Compound & Symmetry & System & Functional & Remark & Surface formation energy [J m-2] \\
\hline
TeSe & C2 & (100) facet, 11.1 Å film & MS2 & doubtful: it includes the strain energy of another functional's geometry & 0.52 \\
CrB-type calcium monosilicide & - & (001) facet, 5.8 Å film & DFT (PBEsol) & - & 1.02 \\
layered hexagonal aluminum nitride & P6$_3$/mmc & (10-10) facet, 14.3 Å film & DFT (PBE) & - & 1.86 \\
scheelite-type yttrium arsenate & - & (001) facet, 5.6 Å film & vdW-DF & doubtful: it includes the strain energy of another functional's geometry & 0.85 \\
indium monotelluride (InTe) & P6$_3$/mmc & (10-10) facet, 7.5 Å film & DFT (PBE) & - & 0.21 \\
CuAgCl$_2$ & P3m1 & (11-20) facet, 7.9 Å film & r2SCAN meta-GGA & doubtful: it includes the strain energy of another functional's geometry & 0.09 \\
Al$_{12}$Ta & Im-3 & (001) facet, 3.8 Å film & DFT (PBE) & - & 1.16 \\
CuO & P42/mmc & (101) surface, 5.0 Å film & DFT (PBEsol) & - & 0.64 \\
Pt$_8$Ti & I4/mmm & (001) facet, 5.9 Å film & MEAM (force field) & - & 2.52 \\
AlInO$_3$ & Cc & (010) facet, 6.1 Å film & PBE+D3 & doubtful: it includes the strain energy of another functional's geometry & 1.33 \\
SrPtIn2 & Cmcm & (001) surface, 4.0 Å film & PET-OMat-S (machine-learned potential) & - & 0.78 \\
Pt$_2$GeSi & Pmn2$_1$ & (100) facet, 3.6 Å film & DFT (PBEsol) & - & 1.14 \\
SnSiO$_4$ & I4$_1$/amd & (110) facet, 4.6 Å film & DFT (PBE) & - & 0.94 \\
Mo$_2$WTa & Cmm2 & (010) facet, 4.6 Å film & r2SCAN meta-GGA & - & 2.98 \\
baddeleyite-type TaNO & - & (001) facet, 7.7 Å film & MACE-MPA-0 (machine-learned potential) & - & 1.35 \\
wurtzite-derived magnesium germanium nitride & - & (010) facet, 9.9 Å film & DFT (PBEsol) & - & 1.80 \\
MoWN$_2$ & P3m1 & (11-20) facet, 7.3 Å film & DFT (PBE) & doubtful: it includes the strain energy of another functional's geometry & 1.34 \\
SrAu2 & P6/mmm & (11-20) surface, 12.0 Å film & SevenNet-l3i5 (machine-learned potential) & - & 0.55 \\
Ca2InN & Cmcm & (001) surface, 5.0 Å film & PET-OMat-S (machine-learned potential) & - & 0.50 \\
NiRhAs & P4/nmm & (100) facet, 8.9 Å film & MACE-MPA-0 (machine-learned potential) & - & 1.34 \\
TiSiC2 & P63mc & (10-10) surface, 5.5 Å film & PET-OMAD-S (machine-learned potential) & - & 1.72 \\
LaAuO2 & R-3m & (11-20) surface, 7.8 Å film & SevenNet-0 (machine-learned potential) & - & 0.59 \\
InAl$_5$P$_6$ & Cm & (010) facet, 11.7 Å film & DFT (PBE) & doubtful: it includes the strain energy of another functional's geometry & 0.88 \\
monoclinic Be$_3$SSe$_2$TeZn & Cm & (010) face, 11.4 Å thick & MACE-MPA-0 (machine-learned potential) & - & 0.55 \\